First-principles data

## BaMn₂Al₉ (No. 191)
optB86b-vdW results
remark: doubtful: it includes the strain energy of another functional's geometry
formation energy: -0.26 eV atom⁻¹

## Pb₄CdS₅ (No. 71)
SCAN results
remark: doubtful: it includes the strain energy of another functional's geometry
formation energy: -0.59 eV atom⁻¹

## Cd3Zn2Te5 (Cm)
WC results
formation energy: -0.29 eV atom⁻¹

## V₆B₃C (No. 12)
PBEsol results
formation energy: -0.53 eV atom⁻¹